Calculated properties

compound & space group & system & method & remark & C_Q(⁶⁹Ga) [MHz] & site spin magnetisation (Voronoi-cell integration) [electrons] \\
\hline
alpha-GaN & - & iron substitutional on gallium neighboring an oxygen substitutional on nitrogen, charge 0, spin 2, about Cs symmetry, nucleus: Ga with 4 N at 1.91 to 1.97 Å, 3.18 Å from the atom with the most spin, mean of 2 alike & r2SCAN on HSE06 geometries & - & -10.5 & 0.005 \\
β-Ga2O3 & C2/m & Se on O's site, charge +1, spin 1/2, on the O site with 3 Ga at a mean 1.91 Å, about C1 symmetry, nucleus: Ga with 3 O at 1.81 to 1.83 Å and 1 Se at 2.32 Å, 2.32 Å from the atom with the most spin & r2SCAN on HSE06 geometries & this charge is never the stable one & 35.1 & -0.001 \\